DFT results

## non-crystalline In–Ga–Zn oxide with [In]:[Ga]:[Zn] = 2:3:1, O atom (bonded to 2 Ga and 1 Zn at 1.83 to 1.99 Å), melt-quench model no. 4, without defects
r2SCAN with semicore states results
remark: such values missed their lab check; a learned potential made the glass
¹⁷O quadrupole coupling constant (C_Q): 5.79 MHz

## amorphous indium-gallium oxide (1:2 In:Ga), O atom (bonded to 1 In and 2 Ga; 3.05 Å from the defect) at an O vacancy holding one H (charge +1; as H on metal; the missing O was bonded to 3 Ga; nearest metals Ga at 1.9 Å, Ga at 1.9 Å, Ga at 2.6 Å, In at 3.2 Å and Ga at 3.3 Å)
DFT (r2SCAN) results
remark: such values missed their lab check; a learned potential made the glass
¹⁷O quadrupole coupling constant (C_Q): 6.09 MHz
electric field gradient asymmetry parameter: 0.51

## non-crystalline In–Ga–Zn oxide with [In]:[Ga]:[Zn] = 5:1:6, O atom (bonded to 2 In and 2 Zn; 3.96 Å from the defect) at interstitial H (charge -1; as H on metal; nearest metals In at 1.9 Å, In at 2.1 Å, Zn at 2.7 Å, Zn at 2.9 Å and In at 3.1 Å)
HSE06 on r2SCAN geometries results
remark: such values missed their lab check; a learned potential made the glass; usually not the lowest form at this charge
¹⁷O quadrupole coupling constant (C_Q): 3.34 MHz

## amorphous indium-zinc oxide (2:1 In:Zn), O atom (bonded to 4 In; 3.55 Å from the defect) at two interstitial H from a split H2 (charge 0; as one H on metal and a hydroxyl; the metals nearest to either H are Zn at 1.6 Å, Zn at 2.4 Å, In at 2.5 Å, Zn at 2.6 Å and In at 2.7 Å)
LAK on r2SCAN geometries results
remark: such values missed their lab check; a learned potential made the glass
¹⁷O quadrupole coupling constant (C_Q): 3.20 MHz

## amorphous indium-zinc oxide (5:1 In:Zn), O atom (bonded to 3 In and 1 Zn; 3.03 Å from the defect) at an O vacancy (charge 0; the missing O was bonded to 1 In and 2 Zn; nearest metals Zn at 1.6 Å, Zn at 1.6 Å, In at 1.8 Å, In at 3.1 Å and In at 3.6 Å)
DFT (r2SCAN) results
remark: such values missed their lab check; a learned potential made the glass; the sign means little, as η is near 1
¹⁷O quadrupole coupling constant (C_Q): 1.27 MHz
electric field gradient asymmetry parameter: 0.92

## amorphous gallium-zinc oxide (2:1 Ga:Zn), O atom (bonded to 1 Ga and 2 Zn; 3.36 Å from the defect) at interstitial H (charge -1; as H on metal; nearest metals Ga at 1.6 Å, Ga at 2.7 Å, Zn at 2.8 Å, Zn at 3.0 Å and Ga at 3.0 Å)
LAK on r2SCAN geometries results
remark: such values missed their lab check; a learned potential made the glass; usually not the lowest form at this charge; includes a lasting rearrangement of the glass
¹⁷O quadrupole coupling constant (C_Q): 4.91 MHz

## non-crystalline In–Ga–Zn oxide with [In]:[Ga]:[Zn] = 2:1:1, O atom (bonded to 1 In, 1 Ga and 2 Zn; 3.30 Å from the defect) at an O vacancy (charge 0; the missing O was bonded to 3 In and 1 Zn; nearest metals Zn at 1.5 Å, In at 2.1 Å, In at 2.1 Å, In at 2.6 Å and In at 3.5 Å)
HSE06 on r2SCAN geometries results
remark: such values missed their lab check; a learned potential made the glass; it may ionize in a larger cell
¹⁷O quadrupole coupling constant (C_Q): 3.06 MHz

## non-crystalline Ga₂O₃, O atom (bonded to 3 Ga; 3.63 Å from the defect) at interstitial H (charge +1; as a hydroxyl; nearest metals Ga at 2.5 Å, Ga at 2.5 Å, Ga at 2.8 Å, Ga at 2.9 Å and Ga at 3.2 Å)
HSE06 on r2SCAN geometries results
remark: such values missed their lab check; a learned potential made the glass; includes a lasting rearrangement of the glass
¹⁷O quadrupole coupling constant (C_Q): 4.78 MHz

## non-crystalline In–Ga–Zn oxide with [In]:[Ga]:[Zn] = 10:1:1, O atom (bonded to 3 In and 1 Ga; 3.34 Å from the defect) at interstitial H (charge +1; as a hydroxyl; nearest metals In at 2.7 Å, In at 2.7 Å, In at 2.7 Å, In at 3.2 Å and In at 3.2 Å)
LAK on r2SCAN geometries results
remark: such values missed their lab check; a learned potential made the glass; the structure isn't a minimum in HSE06
¹⁷O quadrupole coupling constant (C_Q): -2.60 MHz

## amorphous indium-zinc oxide (1:2 In:Zn), O atom (bonded to 1 In and 3 Zn; 3.76 Å from the defect) (the higher in coupling of 2 such) at an O vacancy (charge 0; the missing O was bonded to 1 In and 3 Zn; nearest metals Zn at 1.7 Å, In at 2.4 Å, Zn at 2.4 Å, Zn at 2.7 Å and Zn at 3.0 Å)
HSE06 on r2SCAN geometries results
remark: such values missed their lab check; a learned potential made the glass
¹⁷O quadrupole coupling constant (C_Q): 2.86 MHz

## non-crystalline In–Ga–Zn oxide with [In]:[Ga]:[Zn] = 3:1:1, O atom (bonded to 4 In; 3.21 Å from the defect) at an O vacancy (charge 0; the missing O was bonded to 4 In; nearest metals In at 1.9 Å, In at 2.3 Å, In at 2.6 Å, In at 2.6 Å and In at 2.8 Å)
DFT (r2SCAN) results
remark: such values missed their lab check; a learned potential made the glass; it may ionize in a larger cell
¹⁷O quadrupole coupling constant (C_Q): 3.14 MHz
electric field gradient asymmetry parameter: 0.56

## amorphous In-Zn oxide (In:Zn = 1:3), O atom (bonded to 2 In and 2 Zn; 2.60 Å from the defect) at an O vacancy holding one H (charge -1; as H on metal; the missing O was bonded to 2 In and 1 Zn; nearest metals Zn at 1.9 Å, In at 2.1 Å, In at 2.2 Å, Zn at 2.6 Å and Zn at 2.9 Å)
DFT (r2SCAN) results
remark: such values missed their lab check; a learned potential made the glass; it may ionize in a larger cell; metals trap two of the electrons, and in HSE06 such forms are almost never as stable as charge +1
¹⁷O quadrupole coupling constant (C_Q): 1.56 MHz
electric field gradient asymmetry parameter: 0.78

## amorphous Ga-Zn oxide (Ga:Zn = 1:5), O atom (bonded to 1 Ga and 3 Zn; 3.36 Å from the defect) at interstitial H (charge -1; as H on metal; nearest metals Zn at 1.6 Å, Ga at 2.6 Å, Zn at 2.7 Å, Zn at 3.0 Å and Ga at 3.0 Å)
HSE06 on r2SCAN geometries results
remark: such values missed their lab check; a learned potential made the glass; usually not the lowest form at this charge; includes a lasting rearrangement of the glass
¹⁷O quadrupole coupling constant (C_Q): 1.56 MHz

## non-crystalline In–Ga–Zn oxide with [In]:[Ga]:[Zn] = 1:4:1, O atom (bonded to 3 Ga at 1.82 to 1.97 Å), melt-quench model no. 6, without defects
r2SCAN with semicore states results
remark: such values missed their lab check; a learned potential made the glass
¹⁷O quadrupole coupling constant (C_Q): 5.45 MHz

## amorphous indium-gallium oxide (3:1 In:Ga), O atom (bonded to 3 In; 3.92 Å from the defect) at interstitial H (charge -1; as H on metal; nearest metals In at 1.8 Å, In at 1.9 Å, In at 2.9 Å, In at 3.2 Å and In at 3.3 Å)
DFT (r2SCAN) results
remark: such values missed their lab check; a learned potential made the glass; usually not the lowest form at this charge
¹⁷O quadrupole coupling constant (C_Q): 4.85 MHz
electric field gradient asymmetry parameter: 0.49

## amorphous In-Ga-Zn oxide (In:Ga:Zn = 1:2:1), O atom (bonded to 1 In, 1 Ga and 1 Zn; 3.44 Å from the defect) at an O vacancy with one H 3.5 Å away (charge -1; as H on metal; the missing O was bonded to 1 In and 2 Ga; the metals nearest to the vacant site are In at 1.5 Å, Ga at 1.7 Å, In at 2.6 Å, Ga at 2.9 Å and Ga at 3.2 Å)
HSE06 on r2SCAN geometries results
remark: such values missed their lab check; a learned potential made the glass; metals trap two of the electrons, and in HSE06 such forms are almost never as stable as charge +1
¹⁷O quadrupole coupling constant (C_Q): 5.08 MHz